DFT results

hybrid DFT (HSE06) run on CoSi (cobalt monosilicide) (space group Pnma, orthorhombic), (100) slab, 10.6 Å film finished: near-Fermi-level density of states (DOS, window half-width ≈ 0.2 eV) = 0.200 states/eV per atom, spin polarization P close to the Fermi level = 28.36 %, maximum site-projected spin moment = 1.651 Bohr magnetons
hybrid DFT (HSE06) run on MgSc4PdCu2 (space group R-3m, rhombohedral), (11-20) slab, 4.7 Å film finished: near-Fermi-level density of states (DOS, window half-width ≈ 0.2 eV) = 0.609 states/eV per atom